First-principles data

1. Hf3Nb2C3N2 (space group I4/mmm): HSEsol density of states within about 0.2 eV of the Fermi level 0.270 states/eV per atom
2. Mn$_2$Ga$_2$Sn (space group P$\bar{3}$m1), (0001) facet, film 14.9 angstroms in thickness: DFT-LDA density of states within about 0.2 eV of the Fermi level 0.727 states/eV per atom, spin polarisation near the Fermi level -33.65 %, largest spin moment on one atom 2.431 μB
3. IrRh4In5 (space group P4/mmm), (101) surface, 12.2 Å film: TM density of states within about 0.2 eV of the Fermi level 0.495 states/eV per atom
4. TaNiGa (space group P$\bar{6}$m2), (11$\bar{2}$0) facet, film 10.3 angstroms in thickness: r2SCAN meta-GGA density of states within about 0.2 eV of the Fermi level 0.773 states/eV per atom
5. ZrRuIn (space group Cmcm): MS-PBEl density of states within about 0.2 eV of the Fermi level 0.669 states/eV per atom
6. CaLaCuGa (space group F$\bar{4}$3m), (110) facet, film 12.8 angstroms in thickness: r2SCAN meta-GGA density of states within about 0.2 eV of the Fermi level 0.686 states/eV per atom
7. Y$_6$GeTe$_3$Se$_2$ (space group C2/m), (010) facet, film 12.4 angstroms in thickness: r²SCAN+SOC density of states within about 0.2 eV of the Fermi level 0.567 states/eV per atom
8. TiNb$_2$Si$_2$ (space group P4/mbm): HSE06 hybrid DFT density of states within about 0.2 eV of the Fermi level 0.202 states/eV per atom
9. Rh$_2$ZnIn$_5$ (space group P4$_2$/m), (001) facet, film 3.6 angstroms in thickness: HSE03 density of states within about 0.2 eV of the Fermi level 0.589 states/eV per atom
10. Co$_2$Te$_2$ClBr (space group Pmm2), ultrathin sheet, 2-layer slab: r2SCAN meta-GGA density of states within about 0.2 eV of the Fermi level 0.315 states/eV per atom, largest spin moment on one atom 0.362 μB
11. Ti$_2$Ru$_3$Ni$_2$Al$_3$ (space group C2/m), (110) facet, film 8.0 angstroms in thickness: r²SCAN+rVV10 density of states within about 0.2 eV of the Fermi level 0.500 states/eV per atom
12. Mg$_2$Co$_3$Ga, (10$\bar{1}$0)-oriented slab, approximately 8 Å thick, indexed in the ordered unit cell, with Cu on the outermost Co sites: HSE06 hybrid DFT density of states within about 0.2 eV of the Fermi level 0.334 states/eV per atom, spin polarisation near the Fermi level 3.43 %, largest spin moment on one atom 1.979 μB